Calculated properties

compound; symmetry; system; experiment; theory; result
Mn5N3; I4/mmm; -; -; r2SCAN; bulk modulus B 130 GPa
TaReTe; F-43m; -; -; r2SCAN; bulk modulus B 190 GPa
FeO(OH); R3m; -; -; r²SCAN+rVV10; "modulus of rigidity 36 GPa; Young's modulus 97 GPa"
NaPdAl4As2; R-3m; -; -; PBEsol; volume 19.8 Å^3/atom
Zr3Al3N; Fd-3m; (311) surface; -; r2SCAN; γ_surf 1.87 J/m²
SnO2; I4/m; -; "SnO2 (P42/mnm): cohesive energy 1381.1 kJ/mol (standard enthalpy of atomisation at 298 K); SnO2 (cassiterite, P42/mnm): density 6.8 g/cm³ (natural mineral, specific gravity)"; r²SCAN+rVV10; "density ρ 5.58 g/cm3; energy above the lowest-energy combination of other phases 132 meV/atom; atomisation energy per atom 4.88 eV/atom"
Pd3Zn2; Cmmm; (311) surface; -; r2SCAN; γ_surf 1.49 J/m²
KInTe2; I4/mcm; -; -; r²SCAN+rVV10; magnetization M 0.00 Bohr magnetons per atom